DFT results

HSE06 run on V_Si close to the interface between nitrided SiO2 and the polar faces of 4H-SiC, 0.6 Å into the 4H-SiC from interface 1, the Si face, (0001), of 4H-SiC against nitrided SiO2, at a site bonded to 3 C + 1 N (remark: one site in one model; this method missed its lab check) finished: vertical level above valence band of 4H-SiC (charge -2 to -3) = 3.38 eV, relaxation energy after the vertical transition (charge -2 to -3) = 0.40 eV, vertical level above valence band of 4H-SiC (charge -3 to -2) = 2.58 eV, relaxation energy after the vertical transition (charge -3 to -2) = 0.40 eV, mass-weighted displacement ΔQ between the charge states (-2/-3) = 1.1 amu^½ Å